MgP2 (space group P43212) by r2SCAN => stiffness coefficient c11 81.4 GPa, stiffness coefficient c12 48.3 GPa, stiffness coefficient c13 43.0 GPa, stiffness coefficient c33 93.6 GPa, stiffness coefficient c44 24.8 GPa, stiffness coefficient c66 37.3 GPa